First-principles data

1. Ti2AlN [P63/mmc], MAX structure, stretched along [0001] with every other stress component held at zero: r2SCAN true tensile stress at 1% strain 2.67 GPa, true tensile stress at 2.5% strain 6.53 GPa, true tensile stress at 5% strain 12.6 GPa, true tensile stress at 7.5% strain 18.0 GPa, true tensile stress at 10% strain 22.5 GPa, true tensile stress at 12.5% strain 26.0 GPa
2. aqueous scission of the Si-Si bond in SiH-Si by HF2⁻ together with NH4⁺ at the corner of a 10-atom silicon cage terminated with H, a cluster model of Si (111), extra explicit H2O: 3, etchant: 1 mol/L, preassociated, mechanism: associative: ωB97M-V/C-PCM//B3LYP-D4 (remark: this method missed its lab check; rough, as its top isn't a saddle) largest free energy barrier at 25 °C measured from the reactants or any preceding minimum 126.8 kJ mol⁻¹, log10 of the Eyring rate constant per bond (s⁻¹) at 25 °C and 1 M preassociated etchant -9.4
3. gaseous Pt(CH3CH(CH3)O)F5: r²SCAN-D4//ωB97X-D3(BJ) (remark: the singlet is spin-contaminated, so the true gap may be twice this; a species has a lower, rearranged form; strong spin-orbit coupling is left out) energy of the singlet state with respect to the triplet state 5.5 kJ mol⁻¹
4. ruthenium monosilicide (RuSi) [Pm-3m], pulled along [111] under a steady isostatic pressure of 8 GPa, otherwise free to deform, stress and strain zeroed after pressurization: r2SCAN (remark: past the first instability in r2SCAN) minimum Ru–Si distance at maximum stress among atoms that are neighbors in the unstrained crystal 2.44 Å, largest separation of initially neighbouring ruthenium and silicon atoms at the highest stress reached 3.06 Å, minimum Ru–Ru distance at maximum stress among atoms that are neighbors in the unstrained crystal 3.02 Å, length of the longest original Ru–Ru bond at the stress maximum 3.02 Å, minimum Si–Si distance at maximum stress among atoms that are neighbors in the unstrained crystal 3.02 Å, length of the longest original Si–Si bond at the stress maximum 3.02 Å
5. aqueous H2O2–HF oxidation of the Ge–H bond of GeH(SiH3)2–H as a molecular model of SiGe, concerted oxidation pathway, 3 extra explicit waters, 1 mol L⁻¹ pre-associated etchant: PBE0-D3(BJ)/SMD//B3LYP-D4 (remark: this method missed its lab check) ΔG of the reactant complex vs. separated reactants (25 °C) 25.3 kJ mol⁻¹, ΔG‡ relative to separated reactants for Ge-O bond formation, H-O bond formation, Ge-H bond breaking, O-O bond breaking and H transfer, 25 °C 116.9 kJ mol⁻¹, Gibbs free energy of the product complex relative to the separated reactants at 25 °C -338.5 kJ mol⁻¹
6. 4H-silicon carbide, Al–F complex (Al_Si–F_C), 4H polytype, charge +1, spin 1/2, on the hexagonal site of Si and the quasi-cubic site of C, about Cs symmetry, nucleus: Al with 3 C at 1.93 to 1.95 Å and 1 F at 1.95 Å, part of the defect, 3.43 Å from the atom with the most spin: HSE06 (remark: this charge is never the stable one) ²⁷Al nuclear quadrupole coupling constant (NQCC) 27.4 MHz, ηQ 0.08, spin-up minus spin-down electron count in the atom's Voronoi cell 0.023 electrons, spin-up minus spin-down s occupation in the atom's PAW sphere 0.001 electrons, PAW-sphere p spin population of the atom 0.007 electrons
7. Zr segregant at the Ta-terminated Rh(111)/WC-type TaN(0001) coincidence interface, interfacial solute density of one atom per 1.00 nm², 16:13 surface cells in coincidence at 13.9°, TaN side strained by 1.5% and 1.5%: r2SCAN (remark: this method missed its lab check; an idealized interface, with no sites tried inside the TaN; the host has moments that may be an artifact; the conductor would break within itself first) solute-induced change in the work of separation per solute atom in the Rice-Wang model, solute on the Rh side after fracture (negative = embrittling) -0.41 eV, change in work of separation per unit area (solute on the Rh fracture surface) -0.07 J m-2
8. near-interface O interstitial in SiO2/Si(110), EF at the VBM of Si, vs. O2 molecules, 1.2 Å into the Si from interface 2, bonded to 2 Si (charge 0) and 2 Si (charge -2): HISS (remark: one site in one model; its rebonding leaves an atom further out short of a bond; not checked against measurements) E^f (q = -2) 1.79 eV
9. F⁻-induced scission of the In–O bond of In(OH)2(H2O)-OSi(OH)3 (a model cluster for In silicate) in water, pathway with the entering group first bound to the metal, at 1 M etchant with 3 more explicit waters: ωB97M-V/SMD//B3LYP-D4 (remark: this method missed its lab check; includes the metal's uptake of water; the metal may hold too few waters; forms with a further bridge, which can be much lower, were left out) Gibbs free energy of the product complex relative to the separated reactants at 25 °C -18.1 kJ mol⁻¹
10. freestanding (110)-oriented rutile SnO2 (P42/mnm) film 6 cation layers thick, 1 Ge_Sn in a bare 2×1 cell of 43 Å², dopants in the first subsurface cation layer: r²SCAN on r²SCAN+rVV10 geometries (remark: not checked against measurements) solution energy (taking up rutile GeO2 and giving off rutile SnO2) 0.476 eV per Ge, change in the vacuum level difference across the slab relative to the undoped slab (surface closer to the dopants minus surface farther away) 0.08 eV
11. iridium monosilicide (IrSi) [Pnma], Pt diffusion via vacancies, substitutional on the Si site, paired with a Si vacancy, b < a < c setting: PBEsol on r²SCAN geometries (remark: the same calculation in r2SCAN missed its lab check; an upper bound) Q at fixed vacancy concentration 0.39 eV
12. an As dangling bond (backed by one Al, one Ga and one In) near the interface of Al2O3 on As-terminated In0.5Ga0.5As(001), 1.1 Å into the In0.5Ga0.5As from interface 1, the upper As-terminated (001) face of In0.5Ga0.5As against Al2O3, total charge 0, reaction: As-H + H′2 → As-H′ + HH′: HISS (remark: one path at one site in one model; an end point may not be fully relaxed; more than one step, with one saddle converged; not checked against measurements) barrier for the forward reaction 1.05 eV, activation energy for the reverse reaction, Ea,r 1.05 eV
13. perovskite SrHfO3:Sn (2 Sn_Hf per 8 f.u.), single SQS, zero stress, space group P21/m: PBEsol (remark: not checked against measurements) lowest non-acoustic phonon frequency at the gamma point (40-atom cell, LO-TO splitting omitted) 67 cm⁻¹, Gamma-point frequency of the top optical branch (40-atom cell, nonanalytic term omitted) 805 cm⁻¹
14. an antiparallel bilayer of CdI2-type ZnBr2 on SnS2 in AbC AcB stacking, sites lettered from the bottom, anions in capitals, strained to a common lattice: HSE06 on r²SCAN+rVV10 geometries (remark: not checked against measurements) VBM vs. upper vacuum level (at 0.32 of Γ→M) -7.384 eV, VBM weight on layer 1 from the bottom 98 %, VBM weight on layer 2 from the bottom 2 %, E_CBM(M) − E_vac (top side) -4.901 eV, CBM weight on layer 1 from the bottom 99 %, CBM weight on layer 2 from the bottom 1 %
15. F-terminated m-HfO2(-111) (18.3 F nm⁻²), surface Hf atom (bonded to 3 O and 4 F, and to Cl of the adsorbate; 2.0 Å below the adsorbate-free surface's top heavy atom) beside intact adsorbed ZrCl4, surface concentration Γ = 0.76 nm⁻²: r²SCAN on r²SCAN+rVV10 geometries (remark: the surface is metastable, as it has a lower form; partly dissociated, with a bond stretched by over 18%; less sure, as electrons probably drifted into a level that the hole pulls down) atoms-in-molecules (AIM) charge on Hf with the core vacancy present and its charge counted 2.81 e
16. Si0.5Ge0.5(100)-2×1 with 1 ML of H (one on every dimer atom), N atom (in C6H18AlN3; bonded to 2 C and Al; one of 2 alike) of reacted Al(NMe2)3 (inserted into a surface Ge-Si bond), surface concentration Γ = 0.82 nm⁻²: r²SCAN+rVV10 (remark: one random arrangement of the alloy; other products may be lower) d(N–C) 1.44 Å, d(N–Al) 1.81 Å, Δz above the uppermost heavy atom of the adsorbate-free surface 3.6 Å
17. α-Al2O3(0001) bearing 15.3 bridging OH per nm² (hydroxylated), reaction O-H* + O-Al(NMe2)2* → (O)2Al(NMe2)* + HNMe2 (later ligand exchange; following O-H* + Al(NMe2)3 → O-Al(NMe2)2* + HNMe2; the grafted Al is bonded to one O and one OH of the surface), A_cell = 1.37 nm²: HSE06-D3(BJ)//r²SCAN+rVV10 (remark: r2SCAN+rVV10 missed its lab check on barriers) activation barrier from the start of the path 0.30 eV, transition-state energy relative to the adsorbed products 0.61 eV
18. CH3 on the Al-precovered (14.3 atoms nm⁻²), Al/Co-terminated CoAl(110) surface, slab cell with a surface area of 0.91 nm²: optB88-vdW//rev-vdW-DF2 (remark: the same calculation in rev-vdW-DF2 missed its lab check on clean surfaces) ΔE_ads (negative for stable adsorption) -2.70 eV, shift in adsorption energy vs. the clean surface (positive if weaker) -0.52 eV
19. amorphous In-Ga-Zn oxide (In:Ga:Zn = 5:1:6), In atom (with a share of the trapped electrons; neighbours O at 2.08, 2.11 and 2.18 Å; nearest metal In at 2.96 Å; 1.5 Å from the defect) at an O vacancy (charge 0; the missing O was bonded to 3 In; nearest metals In at 1.5 Å, In at 2.2 Å, In at 2.6 Å, In at 3.5 Å and Zn at 3.5 Å): HSE06 ΔSCF on r²SCAN geometries (remark: not checked against measurements; a learned potential made the glass; includes a lasting rearrangement of the glass) ΔEB(In 3d) with respect to the pristine-film In average -0.22 eV
20. ethylenediamine-assisted reaction Si(OSiH3)3-OH + H2O (aq, Si-O cleavage, SiO2 cluster model), extra explicit waters: 3, etchant: 1 M, mechanism: associative: ωB97M-V/SMD//B3LYP-D4 (remark: this method missed its lab check) ΔG‡ component at 25 °C from the electronic energy in vacuum 11.1 kJ mol⁻¹, solvation contribution to the Gibbs free energy of activation (implicit solvent, 25 °C) 32.4 kJ mol⁻¹, zero-point component ΔE_ZPE of the Gibbs activation energy at 25 °C -1.3 kJ mol⁻¹, ΔH_therm contribution to ΔG‡(25 °C) -5.1 kJ mol⁻¹, entropic barrier −TΔS‡ at 25 °C 15.0 kJ mol⁻¹
21. unsupported 3-cation-layer (100) slab cleaved from ferroelectric o-ZrO2 (Pca21), without surface passivation, polar axis along [001]: r²SCAN+rVV10 (remark: the same calculation in HSE06 missed its lab check; it may have no barrier to the lower form; only metastable; the k-mesh can miss a band edge) E_vac − E_VBM(bulk) on the side with the higher vacuum level 7.86 eV, E_vac − E_VBM(bulk) on the side with the lower vacuum level 7.62 eV
22. zircon (ZrSiO4), F–vacancy complex (F_O–Va_O), charge 0, spin 1/2, about Cs symmetry, nucleus: O with 1 Si at 1.68 Å and 2 Zr at 2.13 to 2.27 Å, 1.68 Å from the atom with the most spin, mean of 2 alike: HSE06 (remark: this charge is never the stable one) oxygen-17 hyperfine interaction tensor eigenvalue closest to zero 0.07 MHz, ¹⁷O principal hyperfine coupling constant (middle by magnitude) 0.85 MHz, principal component of A(¹⁷O) with the largest absolute value -7.77 MHz, core-polarization contribution to the ¹⁷O isotropic hyperfine coupling constant 1.57 MHz
23. fluorinated monoclinic ZrO2(-111) surface at a F coverage of 18.0 nm⁻², reaction Zr* + 4 F* + 3 CF3COOH(g) → Zr vacancy + ZrF(CF3COO)3(g) + 3 HF(g) at a top Zr atom (originally bonded to 6 F; already out on the surface, 6.4 Å from its lattice site), reconstructed surface, 1.33 nm² cell: RPBE//r²SCAN+rVV10 (remark: r2SCAN+rVV10 missed its lab check on which materials etch; the surface has many rebuilt forms, and lower ones may exist; the surface is metastable, as it has a lower form) ΔE_rxn per atom removed (overall reaction) 2.23 eV
24. Ir(CH2CHCH2)3 on NH/Ir(211) at a precoverage of 7.7 NH/nm², slab cell with a surface area of 1.82 nm²: r²SCAN+rVV10//rev-vdW-DF2 (remark: a rough estimate, and no saddle) E_barrier for adlayer penetration, from the gas phase -0.09 eV